DFT results

binary-encounter-Bethe (BEB) theory on Hartree-Fock orbitals with an ωB97M-V threshold run on gaseous CMe4, name: neopentane (remark: not checked against measurements) finished: total ionisation cross section σ_ion for 100 eV electrons = 13.7 Å², total ionisation cross section σ_ion for 200 eV electrons = 10.8 Å², total ionisation cross section σ_ion for 500 eV electrons = 6.27 Å², total ionisation cross section σ_ion for 1000 eV electrons = 3.79 Å²
binary-encounter-Bethe (BEB) theory on Hartree-Fock orbitals with an ωB97M-V threshold run on gaseous IrO2F, name: fluorodioxoiridium (remark: not checked against measurements; its ionization threshold is unsure; Hartree-Fock's electronic state may differ from DFT's) finished: total ionisation cross section σ_ion for 100 eV electrons = 7.63 Å², total ionisation cross section σ_ion for 200 eV electrons = 6.81 Å², total ionisation cross section σ_ion for 500 eV electrons = 4.41 Å², total ionisation cross section σ_ion for 1000 eV electrons = 2.78 Å²
binary-encounter-Bethe (BEB) theory on Hartree-Fock orbitals with an ωB97M-V threshold run on gaseous RhCl(OH), name: chloro(hydroxo)rhodium (remark: not checked against measurements; Hartree-Fock's electronic state may differ from DFT's) finished: total ionisation cross section σ_ion for 100 eV electrons = 9.57 Å², total ionisation cross section σ_ion for 200 eV electrons = 7.92 Å², total ionisation cross section σ_ion for 500 eV electrons = 4.82 Å², total ionisation cross section σ_ion for 1000 eV electrons = 2.97 Å²
binary-encounter-Bethe (BEB) theory on Hartree-Fock orbitals with an ωB97M-V threshold run on gaseous MoO2ClI, name: chloroiododioxomolybdenum (remark: not checked against measurements; Hartree-Fock's electronic state may differ from DFT's) finished: total ionisation cross section σ_ion for 100 eV electrons = 13.1 Å², total ionisation cross section σ_ion for 200 eV electrons = 10.5 Å², total ionisation cross section σ_ion for 500 eV electrons = 6.26 Å², total ionisation cross section σ_ion for 1000 eV electrons = 3.82 Å²
binary-encounter-Bethe (BEB) theory on Hartree-Fock orbitals with an ωB97M-V threshold run on gaseous GeOF2, name: difluorooxogermanium (remark: not checked against measurements) finished: total ionisation cross section σ_ion for 100 eV electrons = 5.73 Å², total ionisation cross section σ_ion for 200 eV electrons = 5.12 Å², total ionisation cross section σ_ion for 500 eV electrons = 3.31 Å², total ionisation cross section σ_ion for 1000 eV electrons = 2.09 Å²
binary-encounter-Bethe (BEB) theory on Hartree-Fock orbitals with an ωB97M-V threshold run on gaseous NiO2, name: nickel dioxide (remark: not checked against measurements; Hartree-Fock's electronic state may differ from DFT's; a ground state's spin is unsure) finished: total ionisation cross section σ_ion for 100 eV electrons = 5.30 Å², total ionisation cross section σ_ion for 200 eV electrons = 4.89 Å², total ionisation cross section σ_ion for 500 eV electrons = 3.33 Å², total ionisation cross section σ_ion for 1000 eV electrons = 2.17 Å²
binary-encounter-Bethe (BEB) theory on Hartree-Fock orbitals with an ωB97M-V threshold run on gaseous PCl2(OEt), name: dichloro(ethoxy)phosphine (remark: not checked against measurements) finished: total ionisation cross section σ_ion for 100 eV electrons = 14.9 Å², total ionisation cross section σ_ion for 200 eV electrons = 11.9 Å², total ionisation cross section σ_ion for 500 eV electrons = 6.94 Å², total ionisation cross section σ_ion for 1000 eV electrons = 4.20 Å²
binary-encounter-Bethe (BEB) theory on Hartree-Fock orbitals with an ωB97M-V threshold run on gaseous SO2Br2, name: dibromodioxosulfur (remark: not checked against measurements) finished: total ionisation cross section σ_ion for 100 eV electrons = 11.4 Å², total ionisation cross section σ_ion for 200 eV electrons = 9.18 Å², total ionisation cross section σ_ion for 500 eV electrons = 5.46 Å², total ionisation cross section σ_ion for 1000 eV electrons = 3.33 Å²
binary-encounter-Bethe (BEB) theory on Hartree-Fock orbitals with an ωB97M-V threshold run on gaseous SiH2FI, name: fluoroiodosilane (remark: not checked against measurements) finished: total ionisation cross section σ_ion for 100 eV electrons = 8.70 Å², total ionisation cross section σ_ion for 200 eV electrons = 6.69 Å², total ionisation cross section σ_ion for 500 eV electrons = 3.86 Å², total ionisation cross section σ_ion for 1000 eV electrons = 2.32 Å²
binary-encounter-Bethe (BEB) theory on Hartree-Fock orbitals with an ωB97M-V threshold run on gaseous BCl2(OEt), name: dichloro(ethoxy)borane (remark: not checked against measurements) finished: total ionisation cross section σ_ion for 100 eV electrons = 13.5 Å², total ionisation cross section σ_ion for 200 eV electrons = 10.8 Å², total ionisation cross section σ_ion for 500 eV electrons = 6.41 Å², total ionisation cross section σ_ion for 1000 eV electrons = 3.89 Å²
binary-encounter-Bethe (BEB) theory on Hartree-Fock orbitals with an ωB97M-V threshold run on gaseous CCl2, name: dichloromethylene (remark: not checked against measurements) finished: total ionisation cross section σ_ion for 100 eV electrons = 7.57 Å², total ionisation cross section σ_ion for 200 eV electrons = 5.93 Å², total ionisation cross section σ_ion for 500 eV electrons = 3.43 Å², total ionisation cross section σ_ion for 1000 eV electrons = 2.07 Å²
binary-encounter-Bethe (BEB) theory on Hartree-Fock orbitals with an ωB97M-V threshold run on gaseous SF2, name: sulfur difluoride (remark: not checked against measurements) finished: total ionisation cross section σ_ion for 100 eV electrons = 4.86 Å², total ionisation cross section σ_ion for 200 eV electrons = 4.26 Å², total ionisation cross section σ_ion for 500 eV electrons = 2.72 Å², total ionisation cross section σ_ion for 1000 eV electrons = 1.71 Å²